With transition-state theory on HSE06-D3(BJ)//r2SCAN+rVV10, we obtain for the reaction O-H* + Ru(tmm)(CO)3 → O-Ru(CO)3(tmm·H)* (Ru(tmm)(CO)3 = tricarbonyl(trimethylenemethane)ruthenium) at a full inhibitor layer of (tert-butyl)(dimethylamino)dimethylsilane (bound by SiMe2(tBu)(NMe2) + H* → SiC6H15* + C2H7N; 0.7 per nm²) on methylated amorphous SiO₂ with 2.8 × 10¹⁴ Si-CH₃/cm² and 1.4 × 10¹⁴ OH/cm² (SiOCH model) (1.45 nm² periodic slab, gas held at 10 Pa) (remark: not checked against measurements; one patch of a glass that a learned potential made; the product can fall back, so it assumes a further step that takes 1 s; the slab may have a lower form; with estimated vibrations) a log10 of the net rate per site in s⁻¹, ignoring competing reactions (150 °C) of -18.7, a log10 of the net rate per site in s⁻¹, ignoring competing reactions (250 °C) of -17.8 and a log10 of the net rate per site in s⁻¹, ignoring competing reactions (350 °C) of -17.1.
Calculations on the reaction [C4H9S]* + HfCl4 → Cl* + [C4H9S]HfCl3 at a full inhibitor layer of butanethiol (bound by BuSH → C4H9S* + ½ H2; 5.6 per nm²), less one molecule per cell, on clean Cu(110) (1.08 nm² periodic slab, gas held at 10 Pa) with transition-state theory on optB88-vdW//r2SCAN+rVV10 (remark: not checked against measurements; from a constrained structure, not a true saddle; the products lie above the transition state; the separated products may be too high; the top may be a constrained point on the way into the layer; with estimated vibrations) yield a log10 of the net rate per site in s⁻¹, ignoring competing reactions (150 °C) of -5.5, a log10 of the net rate per site in s⁻¹, ignoring competing reactions (250 °C) of -3.3 and a log10 of the net rate per site in s⁻¹, ignoring competing reactions (350 °C) of -1.9.
Calculations on the reaction O-H* + Hf(NO3)4 → O-Hf(NO3)3* + HNO3 at a full inhibitor layer of aniline (bound by aniline + OH* → C6H6N* + H2O; 4.2 per nm²), less one molecule per cell, on OH-terminated amorphous HfO₂ (6.7 OH nm⁻²) (1.19 nm² periodic slab, gas held at 10 Pa) with transition-state theory on rev-vdW-DF2//r2SCAN+rVV10 (remark: not checked against measurements; from a constrained structure, not a true saddle; one patch of a glass that a learned potential made; with estimated vibrations) yield a log10 of the net rate per site in s⁻¹, ignoring competing reactions (150 °C) of -4.2, a log10 of the net rate per site in s⁻¹, ignoring competing reactions (250 °C) of -4.2 and a log10 of the net rate per site in s⁻¹, ignoring competing reactions (350 °C) of -4.1.
Calculations on the reaction C2H5S* → C2H4 + SH* at a full inhibitor layer of diethyl sulfide (bound by Et2S → C2H5S* + C2H5*; 2.5 per nm²) on clean Ru(0001) (1.57 nm² surface unit cell) with transition-state theory on optB88-vdW//r2SCAN+rVV10 (remark: r2SCAN+rVV10 missed its lab check on layers' densities and losses; the loss may only thin the layer; the reference surface relaxed to a lower form; with estimated vibrations) yield a log10 of the net rate per site in s⁻¹, ignoring competing reactions (150 °C) of -2.2, a log10 of the net rate per site in s⁻¹, ignoring competing reactions (250 °C) of 0.7, a log10 of the net rate per site in s⁻¹, ignoring competing reactions (350 °C) of 2.7 and a log10 of the net rate per site in s⁻¹, ignoring competing reactions (450 °C) of 4.2.
Calculations on the reaction [C6H12BO2]* + Hf(NMe2)4 → NMe2* + [C6H12BO2]Hf(NMe2)3* (Hf(NMe2)4 = tetrakis(dimethylamido)hafnium) at a full inhibitor layer of pinacolborane (bound by HBpin → BC6H12O2* + ½ H2; 2.7 per nm²) on bare W(110) (1.48 nm² cell, gas at 10 Pa) with transition-state theory on r2SCAN+rVV10 (remark: not checked against measurements; from a constrained structure, not a true saddle; the final products' energy is unknown; with estimated vibrations) yield a log10 of the net rate per site in s⁻¹, ignoring competing reactions (150 °C) of -53.0, a log10 of the net rate per site in s⁻¹, ignoring competing reactions (250 °C) of -44.2 and a log10 of the net rate per site in s⁻¹, ignoring competing reactions (350 °C) of -38.1.
Calculations on the reaction [C2H5O]* + Mo(cht)(CO)3 → [C2H5O]Mo(cht)(CO)2* + CO (Mo(cht)(CO)3 = tricarbonyl(cycloheptatriene)molybdenum) at a full inhibitor layer of ethanol (bound by EtOH → C2H5O* + ½ H2; 6.7 per nm²) on clean TiN(100) surface (1.78 nm² periodic slab, gas held at 10 Pa) with transition-state theory on optB88-vdW//r2SCAN+rVV10 (remark: not checked against measurements; from a constrained structure, not a true saddle; its electronic state is in doubt; the final products' energy is unknown; with estimated vibrations) yield a log10 of the net rate per site in s⁻¹, ignoring competing reactions (150 °C) of -54.1, a log10 of the net rate per site in s⁻¹, ignoring competing reactions (250 °C) of -44.4 and a log10 of the net rate per site in s⁻¹, ignoring competing reactions (350 °C) of -37.8.